First-principles data

| Compound | Symmetry | System | Theory | Remark | Result |
|---|---|---|---|---|---|
| Cl-covered Si(001)-2×1 | - | neutral N atom on Si's site, 2.36 nm² cell | RPBE//r2SCAN+rVV10 | r2SCAN+rVV10 missed its lab check; includes a rearrangement of the surface; other bonds change too; the dopant has lost some of that site's bonds | E_seg(9→1), top layer, negative = favourable -0.61 eV |
| β-gallia | #12 | chlorine-beryllium pair (Cl_O–Be_Ga), charge +1, spin 1/2, on the Ga site with 4 O at a mean 1.84 Å and the O site with 3 Ga at a mean 1.91 Å, about C1 symmetry, nucleus: Ga with 4 O at 1.82 to 1.88 Å, 3.27 Å from the atom with the most spin | r2SCAN on HSE06 geometries | - | ⁶⁹Ga quadrupole coupling constant 23.4 MHz; net unpaired spin inside the atomic Voronoi polyhedron -0.003 electrons |
| splitting of surface-bound MoOI3 into surface-bound MoOI2 and one iodine adatom on the molybdenum/silicon-terminated (110) face of tetragonal MoSi2 | - | - | RPBE//rev-vdW-DF2 | - | forward activation barrier from the adsorbed reactant 0.21 eV |
| ditantalum carbide | #164 | osmium incorporated on the tantalum sublattice | RPBE on r2SCAN geometries | not checked against measurements | solution energy of Os relative to bulk Os and bulk Ta 1.78 eV |
| Ni2Al3 | #164 | Re impurity, rich limits set by the pure elements or spontaneous vacancies, ignoring other compounds | optB86b-vdW on r2SCAN geometries | the same calculation in r2SCAN missed its lab check | equilibrium Ea for Ni-vacancy-assisted diffusion from the ground-state site, Ni-rich 4.91 eV; activation energy for Ni-vacancy-mediated diffusion at equilibrium under Al-rich conditions, referenced to the most stable site 2.62 eV |
| RhCl(CO)2* → Rh(CO)2* + Cl* on Rh(111) precovered with 15.9 Zn/nm² | - | 1.01 nm² cell | harmonic transition-state theory on rev-vdW-DF2 | this method missed its lab check on clean surfaces' barriers; may be too fast, as any rise to the separated fragments isn't counted | log10 of the reaction probability per gas-surface collision at 300 °C 0.0 |
| amorphous In-Ga-Zn oxide (In:Ga:Zn = 3:2:1) | - | H atom (neighbours Ga at 1.60 Å (which has 3 O), Zn at 1.62 Å (3 O); nearest O at 2.53 and 2.55 Å) at an O vacancy holding one H (charge +1; as H on metal; the missing O was bonded to 1 In, 1 Ga and 2 Zn; nearest metals Ga at 1.9 Å, Zn at 2.3 Å, In at 2.5 Å, Zn at 2.6 Å and Ga at 3.2 Å) | DFT (r2SCAN) | such values missed their lab check, which had only other elements; a learned potential made the glass; includes a lasting rearrangement of the glass | C_Q(²H) 0.090 MHz; asymmetry parameter η of the electric field gradient tensor 0.43 |
| fluorinated wurtzite ZnO(0001), with 5.6 bridging F per nm² | - | etch step *ZnF2 + HCl(g) → *ZnF2-Cl + H (on 1 F), where Cl is shared with Zn (HCl splitting its H-Cl bond), 1.08 nm² cell | RPBE//r2SCAN+rVV10 | not checked against measurements; other bonds change too; the polar slab has an unscreened field; the product isn't quite the equation's | energy of the product state with respect to the non-interacting reactants -0.53 eV |
| gas-phase adduct of ReCl5 with SiH2Cl2 preceding the silylation step that forms Re(SiHCl2)Cl4 and HCl | - | triplet | ωB97X-V | - | Re–Cl distance (bond broken in the reaction) 2.31 Å; Mayer bond order (MBO) of the Re–Cl bond cleaved during the reaction 0.98; H–Si distance (bond broken in the reaction) 1.47 Å; Mayer bond order (MBO) of the H–Si bond cleaved during the reaction 0.94; d(Re–Si) for the bond formed by the reaction 4.91 Å; bond order (Mayer) of the Re–Si bond formed on going from reactants to products 0.00 |
| perovskite modification of LaLuO3 | - | (110) film at +2% biaxial strain, space group Pnma | DD-PBE0 on r2SCAN+rVV10 geometries | not checked against measurements; 4f levels left out | computed bandgap 7.01 eV |
| amorphous In-Ga-Zn oxide (In:Ga:Zn = 2:1:1) | - | O atom (neighbours Zn at 1.95 Å (which has 4 O), Zn at 1.97 Å (4 O), In at 2.13 Å (6 O), In at 2.21 Å (6 O)), defect-free, quenched sample 5, 1 eV broadening, energy scale calibrated to ZnO's measured peak | r2SCAN with a full core hole | such values missed their lab check; a learned potential made the glass | O K-edge onset energy (σ = 0.25 Mb) 532.23 eV; spectral centroid Ec of the oxygen K-edge absorption in the range 528 to 548 eV 538.33 eV; O K-edge XAS peak position (1st of 2 peaks) 534.5 eV; position of the 2nd of 2 oxygen K-edge absorption peaks 538.2 eV |
| AlN | P63mc | cleavage on the (10-14) plane, wurtzite structure, cut between atomic planes 0.38 Å apart, with Al outermost on both sides | PBEsol on rescaled r2SCAN geometries | not checked against measurements; may be of another magnetic state | maximum traction under rigid separation (estimated at the r2SCAN peak-traction opening) 49.8 GPa |
| amorphous mixed oxide of indium, gallium and zinc in the atomic proportions 1:1:2 | - | In atom (neighbours O at 2.02, 2.03, 2.09 and 2.13 Å; nearest metal Zn at 3.19 Å; 5.48 Å from the defect) at an O vacancy with one H 3.4 Å away (charge 0; as H on metal; the missing O was bonded to 1 Ga and 3 Zn; the metals nearest to the vacant site are Zn at 1.8 Å, Ga at 1.8 Å, Zn at 2.9 Å, Zn at 3.4 Å and Zn at 3.4 Å) | HSE06 on r2SCAN geometries | a learned potential made the glass; this form is never the stable one in HSE06 | s-orbital spin population in the atom's PAW sphere 0.001 electrons; spin-up minus spin-down p occupancy of the atom's PAW sphere 0.001 electrons; spin-up minus spin-down d occupation in the atom's PAW sphere 0.000 electrons |
| amorphous In-Ga-Zn oxide (In:Ga:Zn = 2:3:1) | - | Ga atom (neighbours O at 1.85, 1.87, 2.11 and 2.16 Å; H at 1.60 Å; nearest metal Ga at 3.30 Å; 1.6 Å from the defect) at an O vacancy holding one H (charge +1; as H on metal; the missing O was bonded to 2 In and 2 Ga; nearest metals Ga at 1.9 Å, Ga at 2.4 Å, In at 2.4 Å, In at 2.8 Å and In at 3.4 Å) | LAK on r2SCAN geometries | such values missed their lab check; a learned potential made the glass | ⁷¹Ga NMR quadrupolar coupling parameter C_Q -26.4 MHz; asymmetry parameter η of the electric field gradient tensor 0.83 |
| InAl3As4 | P-43m | Zr on Al's site, an ordered alloy | DFT (r2SCAN) | - | closest zirconium–arsenic distance, charge state +1 2.61 Å; magnitude of the Zr displacement from its lattice site for defect charge +1 0.02 Å; closest zirconium–arsenic distance, charge state 0 2.63 Å; magnitude of the Zr displacement from its lattice site for defect charge 0 0.02 Å |
| bare TiN(100) | - | Cl atom (bonded to Ta) of intact adsorbed TaCl5, coverage 0.86 per nm² | PBEsol ΔSCF on r2SCAN+rVV10 geometries | not checked against measurements; a charge-transfer final state, so the main line may lie higher | ΔEB(Cl 2p3/2) + Φ(adsorbate-free surface), relative to the average over 5 Cl bonded to Ta in gaseous TaCl5 -5.07 eV |
| a-GaZnO (Ga:Zn = 1:2) | - | O atom (bonded to 1 Ga and 2 Zn; 3.17 Å from the defect) at an O vacancy holding two H (charge +2; as one H on metal and a hydroxyl; the missing O was bonded to 1 Ga and 3 Zn; nearest metals Ga at 1.7 Å, Zn at 2.3 Å, Zn at 2.8 Å, Zn at 3.0 Å and Zn at 3.4 Å) | DFT (r2SCAN) | not checked against measurements; a learned potential made the glass; without the cell's charged background, about 0.2 eV higher per unit of positive charge; with the core hole its sign may differ | initial-state O 1s core-level binding energy shift relative to the O average in the defect-free film 0.24 eV; initial-state ΔBE(O 1s) vs. the same atom without the defect 0.32 eV |
| a-InZnO (In:Zn = 1:2) | - | O atom (bonded to 4 Zn; 3.05 Å from the defect) at interstitial H (charge -1; as a hydroxyl; nearest metals Zn at 2.2 Å, Zn at 2.4 Å, Zn at 2.5 Å, Zn at 2.5 Å and Zn at 2.6 Å) | DFT (r2SCAN) | such values missed their lab check; a learned potential made the glass; it may ionize in a larger cell; metals trap two of the electrons, and in HSE06 such forms are almost never as stable as charge +1; includes a lasting rearrangement of the glass | nuclear quadrupole coupling constant C_Q of ¹⁷O 2.12 MHz; asymmetry parameter η of the electric field gradient tensor 0.52 |
| layered hexagonal (held flat) AlN with Sr on 12.5% of the cation sites and Ti on 12.5% of the cation sites | - | stress-free, one quasi-random Al36Sr6Ti6N48 cell | DFT (PBEsol) | not checked against measurements | energy above the wurtzite phase 171.4 meV per formula unit |
| rhombohedral lithium metaniobate | #161 | iridium incorporated on the niobium sublattice, with the pure elements as reservoirs | hybrid DFT (HSE06) | a hybrid suits this metal reservoir poorly; not checked against measurements | defect formation energy with EF halfway between the VBM and CBM 8.45 eV; most stable charge state with the Fermi level at midgap 0.00 e; charge-state +4 formation energy (EF at the VB maximum) 3.63 eV; charge-state +3 formation energy (EF at the VB maximum) 4.25 eV; charge-state +2 formation energy (EF at the VB maximum) 5.09 eV; charge-state +1 formation energy (EF at the VB maximum) 6.17 eV |
| gas-phase dissociative ionization e⁻ + SbH2(NEt2) → SbH2⁺ + NEt2 + 2 e⁻ | - | - | PBE0-D3(BJ)//ωB97X-D3(BJ) | not checked against measurements | thermochemical onset at 0 K 10.62 eV |
| clean Ru(0001) surface | - | band of the Ru-F stretch of F bonded to Ru and W (2 modes per cell) at the reacting site after the step WF4* → WF3* + F* (earlier: WF6 dissociates at its bond to F, then the fragment gives F to the face), 1.0 nm² cell | rev-vdW-DF2 | not checked against measurements; the product may have lower forms | infrared intensity I⊥ (per cell, field perpendicular to the surface plane) 7.5 km/mol |
| rhenium | #194 | carbon in an interstitial position, under 1 bar each of CH4 and H2, if no compound forms | RPBE on rescaled r2SCAN geometries | the same calculation in r2SCAN missed its lab check on heats of solution | common logarithm of the equilibrium C-to-host atom ratio in solid solution at 100 °C -11.9; common logarithm of the equilibrium C-to-host atom ratio in solid solution at 400 °C -4.4 |
| HO2⁻ cleavage of the Si–N bond in Si(OH)3–NHSi(OH)3 (Si3N4 cluster model) in aqueous solution, without O–O bond scission | - | 3 further explicit waters, etchant at 1 mol/L, associative path | PBE0-D3(BJ)/SMD//B3LYP-D4 | this method missed its lab check | G(product complex) − G(separated reactants) at 25 °C -47.4 kJ/mol |